Computed values

wurtzite gallium nitride, O-Mn pair (O(N)–Mn(Ga)), charge 0, spin 5/2, about Cs symmetry, nucleus: Ga with 4 N at 1.91 to 1.97 Å, 3.19 Å from the atom with the most spin, mean of 2 alike by r²SCAN on HSE06 geometries → nuclear quadrupole coupling constant (NQCC) of gallium-69 -7.87 MHz, integrated spin magnetization in the atom's Voronoi volume 0.009 electrons